Simulation summary

Calculations on L10 NiCu (+1% uniaxial strain along [110], other dimensions held) with PBEsol (remark: doubtful) yield a D(E) averaged from about 0.2 eV below to about 0.2 eV above E_F of 1.165 states/eV per atom.
With TPSS, we obtain for RuIr2Co in C2/m a D(E) averaged from about 0.2 eV below to about 0.2 eV above E_F of 1.116 states/eV per atom, an average band velocity magnitude at E_F of 4.246 10⁵ m/s, an electron spin polarization in an energy window around E_F of -8.20 % and a maximum local spin moment of 1.283 Bohr magnetons.
Calculations on Pb2NbTiO6 in P4/mmm (+2% uniaxial strain along [110]) with PBE yield a D(E) averaged from about 0.2 eV below to about 0.2 eV above E_F of 0.255 states/eV per atom, a maximum local spin moment of 0.001 Bohr magnetons, an E(ε) − E(0) of 2.579 meV/atom and a uniaxial stress (+ tensile, − compressive) of 3.361 GPa.
With PBE, we obtain for KCuVN2 in P-4m2 a D(E) averaged from about 0.2 eV below to about 0.2 eV above E_F of 0.367 states/eV per atom, an electron spin polarization in an energy window around E_F of 51.49 % and a maximum local spin moment of 0.842 Bohr magnetons.
With PBEsol, we obtain for ScTiO3 in Pm-3m (at 4 GPa) a D(E) averaged from about 0.2 eV below to about 0.2 eV above E_F of 0.502 states/eV per atom.
With vdW-DF, we obtain for W3Ta3PtAg in Pmmm a D(E) averaged from about 0.2 eV below to about 0.2 eV above E_F of 0.823 states/eV per atom.
With PBEsol, we obtain for Nb6PtAu in Pm-3 (-2.4% biaxial strain in the (001) plane) a D(E) averaged from about 0.2 eV below to about 0.2 eV above E_F of 1.159 states/eV per atom.
With LDA (VWN), we obtain for NbReS3Te in P3m1 a D(E) averaged from about 0.2 eV below to about 0.2 eV above E_F of 0.617 states/eV per atom.